First-principles data

We ran r²SCAN on Cu₂PdGe (No. 69) and found that its absolute value of the nuclear quadrupole coupling constant of germanium is 14.0 MHz and its highest ν_NQR(Ge) is 2.20 MHz.
We ran r²SCAN on Ba₂Mg₁₂Ge₇ (No. 147) and found that its mean atomic volume is 22.5 Å³/atom.
When TlPdRhF₆ (No. 149) is calculated with r²SCAN, the mean Bader basin volume V_Bader of Tl is 31.7 Å^3, the mean Bader basin volume V_Bader of Pd is 15.8 Å^3, the mean Bader basin volume V_Bader of Rh is 12.1 Å^3 and the mean Bader basin volume V_Bader of F is 15.0 Å^3.
When RbAg₃Se₂ (No. 12) is calculated with r²SCAN shifted to the HSE06 gap, the refractive index at 589 nm nearly normal to the bc plane is 2.72, the refractive index along the b axis at 589 nm is 2.83 and the index of refraction at 589 nm for light polarized 7° from the c-axis is 2.99.
We ran r²SCAN on Y₃Co₆Ga₂ (No. 229) and found that its magnetic moment at the Y site is -0.13 μB, its magnetic moment at the Co site is 1.50 μB and its magnetic moment at the Ga site is -0.04 μB.
When BaMgPt₂Ga (No. 119) is calculated with r²SCAN, the imaginary dielectric function ε2 (interband only) at 3 eV is 9.6 and the imaginary dielectric function ε2 (interband only) at 5 eV is 4.7.
We ran r²SCAN on HfZrC₂ (No. 123) and found that its intensity reflection coefficient at 450 nm is 39 %, its intensity reflection coefficient at 550 nm is 43 %, its intensity reflection coefficient at 633 nm is 46 % and its intensity reflection coefficient at 650 nm is 46 %.
When C21H16N2 (P-1) is calculated with r²SCAN+rVV10 shifted to the HSE06 gap, the n∞ is 1.80, the electronic dielectric constant is 3.26, the real part of the complex refractive index at 589 nm is 1.85, the long-wavelength birefringence is 0.184, the birefringence Δn at 589 nm is 0.203 and the Abbe value is 23.